fcc gallium by LDA => near-Fermi-level density of states (DOS, window half-width ≈ 0.2 eV) 0.422 states/eV per atom